DFT-r2SCAN predicts that Al₅ScY₄ [P4/mmm] has a real dielectric function ε1(633 nm) of -2.3 and an optical dielectric constant (imaginary part, 633 nm) of 32.